Simulation summary

crystal; case; functional; remark; log10 of the uptake rate on Cu(111) over that on dried SiO2 (150 °C); log10 of the uptake rate on Cu(111) over that on dried SiO2 (250 °C); log10 of the uptake rate on Cu(111) over that on dried SiO2 (350 °C)
bare Cu(111) versus dried amorphous SiO2, with strained, exposed Si and 1.4 free OH per nm²; initial uptake of (cyclopentadienyl)tris(dimethylamido)hafnium with no inhibitor, precursor at 10 Pa; transition-state theory on optB88-vdW//r2SCAN+rVV10 (no better than guessing on published processes); "r2SCAN+rVV10 missed its lab check on sticking probabilities; first steps on ideal surfaces, not a film's selectivity; one patch of a glass that a learned potential made; the slab has a lower form; this approach missed its lab check on selectivity; uptake on Cu(111) may be too high; uptake on dried SiO2 may be too high"; -0.1; -0.8; -1.6